crystal; case; theory; remark; thermochemical threshold at 0 K [eV]
dipolar dissociation (DD) channel e⁻ + MnH2 → H⁻ + [MnH]⁺ + e⁻ (gas phase); -; B2GP-PLYP-D3(BJ)//ωB97X-D3(BJ); not checked against measurements; 9.39
gas-phase ion-pair formation e⁻ + TaCl3(OtBu) → TaCl3⁻ + OtBu⁺ (rearranged) + e⁻; -; ωB97M-V//ωB97X-D3(BJ); "not checked against measurements; a ground state's spin is unsure"; 9.18
gas-phase dissociative electron attachment e⁻ + α-terpinene → C9H13 (SMILES C[CH]C1=CC=C(C)CC1) + CH3⁻; parent molecule: 1-isopropyl-4-methyl-1,3-cyclohexadiene; PBE0-D3(BJ)//ωB97X-D3(BJ); not checked against measurements; 2.72
gas-phase electron-impact dissociative ionization HOCH2CH2OH + e⁻ → HOCH2CH2O⁺ (rearranged) + H + 2e⁻; parent molecule: ethylene glycol; B2GP-PLYP-D3(BJ)//ωB97X-D3(BJ); this method's mean absolute error is over its lab check's limit; 10.83
gas-phase dissociative electron attachment e⁻ + CuCp(OH) → Cu(OH)⁻ + Cp; -; r²SCAN-D4//ωB97X-D3(BJ); "not checked against measurements; the double hybrid and the other functionals disagree"; 1.32
gas-phase ion-pair formation e⁻ + WO2Me → WO2⁻ + CH3⁺ + e⁻; -; PBE0-D3(BJ)//ωB97X-D3(BJ); not checked against measurements; 11.33
gas-phase dissociative electron attachment e⁻ + AlCl(OEt) → Al(OEt) + Cl⁻; -; ωB97M-V//ωB97X-D3(BJ); not checked against measurements; -0.77
gas-phase dissociative ionization e⁻ + SbMe2(NHMe) → SbMe(NHMe) + CH3⁺ + 2 e⁻; -; B2GP-PLYP-D3(BJ)//ωB97X-D3(BJ); not checked against measurements; 12.15
gas-phase dissociative electron attachment e⁻ + SiF(NMe2) → Si(NMe2)⁻ + F; -; CCSD(T)//ωB97X-D3(BJ); "not checked against measurements; a ground state's spin is unsure"; 6.18
gas-phase dissociative ionization e⁻ + MoCp(CO)2(NO) → MoCp(CO)(NO) + CO⁺ + 2 e⁻; -; B2GP-PLYP-D3(BJ)//ωB97X-D3(BJ); not checked against measurements; 16.34
gas-phase dissociative ionization e⁻ + MoO2Cl2(OMe2) → MoOCl2(OMe2) + O⁺ + 2 e⁻; -; ωB97M-V//ωB97X-D3(BJ); not checked against measurements; 19.13
the gas-phase dissociative ionization e⁻ + PbCl3 → PbCl2 + Cl⁺ + 2 e⁻; -; B2GP-PLYP-D3(BJ)//ωB97X-D3(BJ); not checked against measurements; 13.87